DFT results

KC2O2 in C2/m, on the lattice of RbC2O2 / r2SCAN meta-GGA (remark: doubtful: it relaxed to a cell whose proportions differ from the given one's by over 8%; without LO-TO splitting) / top zone-centre optical mode 1783 1/cm
CaHg₂Sb₂ (calcium mercury antimonide) in No. 164 / DFT (PBEsol) (remark: without LO-TO splitting) / top zone-centre optical mode 143 1/cm
Y₂O₂S (diyttrium dioxide sulfide) in No. 194 / r2SCAN meta-GGA (remark: without LO-TO splitting) / top zone-centre optical mode 564 1/cm
intermetallic Ag₃ZnIn₂ in No. 123 / DFT (PBEsol) (remark: without LO-TO splitting) / top zone-centre optical mode 153 1/cm
AcCuSeO₆ in No. 149, lattice fixed to that of AcCuTeO₆ / HSE06 hybrid DFT (remark: without LO-TO splitting) / top zone-centre optical mode 697 1/cm
BaLuO₆I in No. 149 / HSE06 hybrid DFT (remark: without LO-TO splitting) / top zone-centre optical mode 721 1/cm
HfZrTi₂As₂ (hafnium zirconium titanium arsenide) in No. 107, at a pressure of 10 GPa / DFT (PBEsol) (remark: without LO-TO splitting) / top zone-centre optical mode 386 1/cm
TiAuB (titanium gold boride) in No. 63, lattice fixed to that of TiCuB / PET-OMAD-S (machine-learned potential) (remark: without LO-TO splitting) / top zone-centre optical mode 961 1/cm
CsPbBr₃ (caesium lead bromide) in No. 167, +1.5% (0001) biaxial strain / DFT-LDA (remark: without LO-TO splitting) / top zone-centre optical mode 165 1/cm
intermetallic VGaFe₂ in No. 123, lattice fixed to that of VGaRu₂ / SevenNet-l3i5 (machine-learned potential) (remark: without LO-TO splitting) / top zone-centre optical mode 216 1/cm
BaN₆ (barium diazide) in No. 70 / r2SCAN meta-GGA (remark: without LO-TO splitting) / top zone-centre optical mode 2163 1/cm
RhAlBr₆ (rhodium aluminum bromide) in No. 5 / r2SCAN+D3(BJ) (remark: without LO-TO splitting) / top zone-centre optical mode 311 1/cm